gaseous WH5⁺ (rearranged, cation of: tungsten pentahydride) was studied in ωB97M-V//ωB97X-D3(BJ), where its ground-state multiplicity equals 3. the gas-phase reaction V(NtBu)(NEtMe)3 → V(NtBu)(NEtMe)2 + NEtMe was studied in r2SCAN-D4//PBE0-D3(BJ) (remark: not checked against measurements), where its bond dissociation energy at 298 K (as an enthalpy) equals 287.3 kJ mol⁻¹. heavily doped Si (Fd-3m) with In substituting for 1.56% of the host atoms (7.7×10²⁰ cm⁻³) (regularly spaced neutral dopants, constrained to the pristine r2SCAN cell, no SO coupling) was studied in TASK on r2SCAN geometries (remark: not checked against measurements), where its free-hole count per dopant equals 1. Within transition-state theory on r2SCAN+rVV10, the reaction O-[C3H9Si]* + RuCpEt(CO)2 → O-Ru(C5H5)(CO)2* + [C3H9Si]Et (RuCpEt(CO)2 = dicarbonyl(cyclopentadienyl)(ethyl)ruthenium) at a full inhibitor layer of (dimethylamino)trimethylsilane (bound by SiMe3(NMe2) + H* → SiC3H9* + C2H7N; 2.8 per nm²), less one molecule per cell, on amorphous SiO<sub>2</sub> with 4.1 OH/nm² (in-plane cell area 1.45 nm², pressure of the gas 10 Pa) (remark: not checked against measurements; from a constrained structure, not a true saddle; one patch of a glass that a learned potential made; the slab has a lower form; with estimated vibrations) is found to have a base-10 logarithm of the Arrhenius A factor for reaction from the adsorbed precursor state in s⁻¹ at 250 °C of 12.6 and a lg(k/s⁻¹) for the reaction starting from the adsorbed state, 250 °C of -34.4. The reaction Cl* + PH2(tBu) → PH(tBu)* + HCl (PH2(tBu) = (tert-butyl)phosphine) on silicon (100) surface, 2×1 dimer reconstruction, with one chlorine atom on each dimer atom (surface cell area 1.18 nm²) was studied in HSE06-D3(BJ)//r2SCAN+rVV10 (remark: r2SCAN+rVV10 missed its lab check on barriers; a higher saddle may lie on the way; the saddle may be that of another motion), where its energy barrier with respect to the adsorbed state equals 0.99 eV and its E<sub>TS</sub> − E(separated reactants) equals 0.67 eV. Within PBEsol ΔSCF on r2SCAN+rVV10 geometries, a surface Ga atom (bonded to 4 O; 2.5 Å below the surface's top heavy atom; one of 2 alike) of amorphous InGaZnO4 with 6.9 OH per nm² (remark: its lab check passed, but had no case like this; one small patch, and a learned potential made the glass; the surface is metastable, as it has a lower form; its calibration, in a metal, may not carry over) is found to have a Ga 2p3/2 BE (vs. E<sub>vac</sub>, one-point calibration to experiment) of 1122.01 eV. Within r2SCAN+rVV10, a free-standing (110) film of 16 cation layers cut from monoclinic (P21/c) HfO2 (bare) (remark: not checked against measurements) is found to have a mean interplanar spacing of cation planes 7 and 8 over both film surfaces, indexed from each surface inwards of 1.500 angstrom and a mean interplanar spacing of cation planes 8 and 9 over both film surfaces, indexed from each surface inwards of 2.104 angstrom. Ta(HF)NF<sub>3</sub>(ads) on nitrogen-terminated ε-TaN(10-11) was studied in rev-vdW-DF2 (remark: some starts fell apart, so it may be short-lived), where its shortest Ta-N distance (adsorbate Ta, surface N) equals 2.02 angstrom, its shortest Ta_ads–Ta_surf distance equals 2.98 angstrom, its shortest F-Ta distance (adsorbate F, surface Ta) equals 2.10 angstrom, its shortest N-Ta distance (adsorbate N, surface Ta) equals 2.08 angstrom, its longest Ta–F bond in the adsorbed species equals 2.54 angstrom and its F–H bond length in the adsorbate equals 0.95 angstrom. Within scalar-relativistic MP2, an isolated neutral Cd–Sn atom pair (ΔE = E<sub>pair</sub> − ΣE_atom, lowest electronic state identified) (remark: not checked against measurements) is found to have an E<sub>int</sub> at R = 2.6 Å of -0.261 eV. the reaction RuH(PF3)3* → RuH(PF3)2* + PF3* on Ru/Si-terminated CsCl-type RuSi(110) was studied in rev-vdW-DF2, where its r(Ru···P) of the scissile bond in the transition structure equals 2.47 angstrom, its magnitude of the TS imaginary frequency with the slab atoms held fixed equals 56 cm⁻¹, its net Bader charge of the adsorbate at the transition state equals -0.49 e and its zero-point energy contribution to the forward activation barrier equals -0.01 eV. RuCp2 adsorbed on Si0.5Ge0.5(100), with OH on each dimer's Si and H on its Ge, on alternate sides of the row (adsorbed without dissociation, 0.82/nm²) was studied in r2SCAN+rVV10 (remark: one random arrangement of the alloy), where its shortest nonbonded Ru···H distance between adsorbate Ru and surface H equals 2.59 angstrom and its largest change in ruthenium-carbon bond length on adsorption equals 0.016 angstrom. Within r2SCAN on r2SCAN+rVV10 geometries, a Si atom (bonded to 2 H and 2 N) of intact adsorbed SiH2(NMe2)2 on amorphous Al<sub>2</sub>O<sub>3</sub> with 7.2 OH groups/nm² (coverage = 0.90/nm2) (remark: one small patch, and a learned potential made the glass; the surface is metastable, as it has a lower form) is found to have a net Bader charge of the silicon atom in the ground state of 2.85 e, a Bader charge on core-ionised Si, counting the hole's positive charge of 2.39 e and an increase in the adsorbate's Bader electron population with the core hole (an overestimate of the charge transfer) of 0.12.